Experimentally, MgSiF6(H2O)6 (phase not stated) has a refractive index of 1.3439 (at 589 nm, in the basal plane, 298 K). At the r2SCAN+rVV10 shifted to the HSE06 gap level, MgSiF6·6H2O (space group P2_1/c, monoclinic) shows a refractive index at 589 nm (along b) of 1.36, a refractive index at 589 nm (at 34° from a) of 1.36 and a refractive index at 589 nm (at 43° from c) of 1.38.

At the r2SCAN shifted to the HSE06 gap level, Sr2Cu2ZnO2S2 (space group I4/mmm, tetragonal) shows a refractive index at 589 nm (across c) of 2.49 and a refractive index at 589 nm (along c) of 2.47.

According to r2SCAN+U shifted to the HSE06 gap, CrGeRuO6 (space group P42nm) has a refractive index at 589 nm (across c) of 2.81 and a refractive index at 589 nm (along c) of 3.33.

At the r2SCAN+U shifted to the HSE06 gap level, PbMnNpO5 (lead manganese neptunium oxide) (space group P-1, triclinic) shows a refractive index at 589 nm (at 53° from b) of 2.26, a refractive index at 589 nm (at 30° from a) of 2.45 and a refractive index at 589 nm (at 28° from c) of 2.48.

At the r2SCAN+rVV10 shifted to the HSE06 gap level, CsK2Bi2Br9 (cesium potassium bismuth bromide) (space group P321, trigonal) shows a refractive index at 589 nm (across c) of 2.18 and a refractive index at 589 nm (along c) of 2.21.

According to r2SCAN+U shifted to the HSE06 gap, Li4BiNiO6 (space group C2) has a refractive index at 589 nm (at 39° from c) of 2.14, a refractive index at 589 nm (at 17° from b) of 2.22 and a refractive index at 589 nm (at 18° from a) of 2.40.

At the r2SCAN shifted to the HSE06 gap level, CaGa2Se2S2 (space group Cccm, orthorhombic) shows a refractive index at 589 nm (along a) of 2.62, a refractive index at 589 nm (along b) of 2.48 and a refractive index at 589 nm (along c) of 2.34.

According to r2SCAN+rVV10 shifted to the HSE06 gap, C2H12FN6O3P (space group Cm) has a refractive index at 589 nm (along c) of 1.52, a refractive index at 589 nm (along b) of 1.53 and a refractive index at 589 nm (perpendicular to the bc plane) of 1.58.